Calculated properties

Task: estimate the r²SCAN result for Ag$_3$InP$_2$O$_8$ (space group C2/m).
Answer: electric field gradient (EFG) V$_{zz}$ at indium nuclei 3.82 ×10²¹ V/m², asymmetry parameter of the electric field gradient at In 0.16, magnitude of C$_Q$(In) 71.3 MHz, highest pure quadrupole resonance frequency of indium 11.9 MHz, electric field gradient (EFG) V$_{zz}$ at phosphorus nuclei -0.82 ×10²¹ V/m² and asymmetry parameter of the electric field gradient at P 0.96

Task: estimate the r²SCAN result for strontium copper gold phosphide (SrCuAuP) (space group P4/nmm).
Answer: electric field gradient (EFG) V$_{zz}$ at strontium nuclei -1.47 ×10²¹ V/m², asymmetry parameter of the electric field gradient at Sr 0.00, magnitude of C$_Q$(Sr) 10.8 MHz, highest pure quadrupole resonance frequency of strontium 1.80 MHz, electric field gradient (EFG) V$_{zz}$ at copper nuclei 1.51 ×10²¹ V/m² and asymmetry parameter of the electric field gradient at Cu 0.00

Task: estimate the r²SCAN result for lanthanum gold germanide (LaAuGe) (space group P$\bar{6}$m2).
Answer: electric field gradient (EFG) V$_{zz}$ at lanthanum nuclei -3.20 ×10²¹ V/m², asymmetry parameter of the electric field gradient at La 0.00, magnitude of C$_Q$(La) 15.9 MHz, highest pure quadrupole resonance frequency of lanthanum 3.42 MHz, electric field gradient (EFG) V$_{zz}$ at germanium nuclei -5.61 ×10²¹ V/m² and asymmetry parameter of the electric field gradient at Ge 0.00

Task: estimate the r²SCAN result for ScPtGaGe (space group C2/m).
Answer: electric field gradient (EFG) V$_{zz}$ at scandium nuclei 1.81 ×10²¹ V/m², asymmetry parameter of the electric field gradient at Sc 0.96, magnitude of C$_Q$(Sc) 9.64 MHz, highest pure quadrupole resonance frequency of scandium 1.86 MHz, electric field gradient (EFG) V$_{zz}$ at gallium nuclei 2.48 ×10²¹ V/m² and asymmetry parameter of the electric field gradient at Ga 0.96

Q: What does r²SCAN give for zirconium aluminum silicide (Zr$_3$Al$_3$Si$_2$) (space group P$\bar{6}$2m)?
A: The electric field gradient (EFG) V$_{zz}$ at zirconium nuclei is 3.66 ×10²¹ V/m², the asymmetry parameter of the electric field gradient at Zr is 0.28, the magnitude of C$_Q$(Zr) is 15.6 MHz, the highest pure quadrupole resonance frequency of zirconium is 4.61 MHz, the electric field gradient (EFG) V$_{zz}$ at aluminum nuclei is 1.38 ×10²¹ V/m² and the asymmetry parameter of the electric field gradient at Al is 0.23.

Task: estimate the r²SCAN result for sodium thallium neptunium sulfide (Na$_2$TlNpS$_4$) (space group P2/m).
Answer: electric field gradient (EFG) V$_{zz}$ at thallium nuclei -6.25 ×10²¹ V/m² and asymmetry parameter of the electric field gradient at Tl 0.65

Task: estimate the r²SCAN result for Ti$_4$C$_3$S (space group P6$_3$/mmc).
Answer: electric field gradient (EFG) V$_{zz}$ at sulfur nuclei 2.83 ×10²¹ V/m², asymmetry parameter of the electric field gradient at S 0.00, magnitude of C$_Q$(S) 4.74 MHz and highest pure quadrupole resonance frequency of sulfur 2.37 MHz

Q: What does r²SCAN give for intermetallic Mg$_7$Ag$_2$In (space group P3m1)?
A: The electric field gradient (EFG) V$_{zz}$ at indium nuclei is 6.06 ×10²¹ V/m², the asymmetry parameter of the electric field gradient at In is 0.00, the magnitude of C$_Q$(In) is 113 MHz and the highest pure quadrupole resonance frequency of indium is 18.9 MHz.

Task: estimate the r²SCAN result for calcium titanate-type Al$_2$MgO$_4$.
Answer: electric field gradient (EFG) V$_{zz}$ at magnesium nuclei 2.14 ×10²¹ V/m², asymmetry parameter of the electric field gradient at Mg 0.25, magnitude of C$_Q$(Mg) 10.3 MHz, highest pure quadrupole resonance frequency of magnesium 3.05 MHz, electric field gradient (EFG) V$_{zz}$ at aluminum nuclei -1.89 ×10²¹ V/m² and asymmetry parameter of the electric field gradient at Al 0.35

Task: estimate the r²SCAN result for intermetallic Ba$_2$Mg$_3$In$_5$ (space group Ibam).
Answer: electric field gradient (EFG) V$_{zz}$ at barium nuclei 2.73 ×10²¹ V/m², asymmetry parameter of the electric field gradient at Ba 0.28, magnitude of C$_Q$(Ba) 15.6 MHz and highest pure quadrupole resonance frequency of barium 7.89 MHz

Task: estimate the r²SCAN result for zirconium ruthenium gallium silicide (Zr$_2$Ru$_5$GaSi$_2$) (space group P4/mbm).
Answer: electric field gradient (EFG) V$_{zz}$ at zirconium nuclei -5.44 ×10²¹ V/m², asymmetry parameter of the electric field gradient at Zr 0.34, magnitude of C$_Q$(Zr) 23.1 MHz, highest pure quadrupole resonance frequency of zirconium 6.79 MHz, electric field gradient (EFG) V$_{zz}$ at gallium nuclei 3.73 ×10²¹ V/m² and asymmetry parameter of the electric field gradient at Ga 0.00

Q: What does r²SCAN give for PbZr4(PO4)6 (space group R-3)?
A: The electric field gradient (EFG) V$_{zz}$ at lead nuclei is -23.5 ×10²¹ V/m², the asymmetry parameter of the electric field gradient at Pb is 0.00, the electric field gradient (EFG) V$_{zz}$ at phosphorus nuclei is 0.99 ×10²¹ V/m² and the asymmetry parameter of the electric field gradient at P is 0.65.